We ran transition-state theory on rev-vdW-DF2//r²SCAN+rVV10 (no better than guessing on published processes) on the initial uptake of dicarbonyl(cyclopentadienyl)(ethyl)ruthenium after the inhibitor aniline (100 Pa; a layer with a one-molecule gap in each cell wherever it stays) on bare Ru(0001) as against amorphous SiO2 with 4.1 × 10¹⁴ OH/cm² (precursor gas at 10 Pa) (remark: this method missed its lab check on sticking probabilities; first steps on ideal surfaces, not a film's selectivity; one patch of a glass that a learned potential made; the slab has a lower form; this approach missed its lab check on selectivity; uptake on Ru(0001) may be too high; uptake on SiO2 is rough) and found that its log10 uptake rate on Ru(0001) minus log10 uptake rate on SiO2 at 150 °C is 6.7, its log10 uptake rate on Ru(0001) minus log10 uptake rate on SiO2 at 250 °C is 6.4 and its log10 uptake rate on Ru(0001) minus log10 uptake rate on SiO2 at 350 °C is 6.2.